Computed values

Q: What does r2SCAN+rVV10 give for the reaction WF6 → WF5* + F* at a full inhibitor layer of acetic acid (bound by AcOH + OH* → C2H3O2* + H2O; 3.4 per nm²), less one molecule per cell, on amorphous SiO2 with 4.1 OH per nm² (1.45 nm² cell) (remark: one patch of a glass that a learned potential made; the slab has a lower form)?
A: The atoms-in-molecules (AIM) charge of the reacting Si atom at the transition state is 3.33 e, the atoms-in-molecules (AIM) charge of the reacting O atom at the transition state is -1.41 e, the atoms-in-molecules (AIM) charge of the reacting W atom at the transition state is 3.46 e and the atoms-in-molecules (AIM) charge of the reacting F atom at the transition state is -0.84 e.

Q: What does r2SCAN+rVV10 give for the reaction OctPO3H2 → C8H18O3P* + H* (by O-H scission, opening one of the surface's Si-N bonds; OctPO3H2 = octylphosphonic acid) on a-Si3N4 with 4.3 NH2/nm² and 4.3 NH/nm² (2.33 nm² cell) (remark: one patch of a glass that a learned potential made; the slab has a lower form)?
A: The atoms-in-molecules (AIM) charge of the reacting Si atom at the transition state is 3.18 e, the atoms-in-molecules (AIM) charge of the reacting N atom at the transition state is -1.63 e and the atoms-in-molecules (AIM) charge of the reacting H atom at the transition state is 0.43 e.